Simulation summary

RbKZnSn in P2_1/m; DFT-HSE06 (remark: without LO-TO splitting); ω_max(Γ): 231 cm^-1
Sc2RuZn2 in I4/mmm; DFT-HSE06 (remark: without LO-TO splitting); ω_max(Γ): 319 cm^-1
NbMo2 in Cmcm; DFT-r2SCAN (remark: without LO-TO splitting); ω_max(Γ): 262 cm^-1
CrMoSi4C6 in P3m1; DFT-r2SCAN (remark: without LO-TO splitting); ω_max(Γ): 813 cm^-1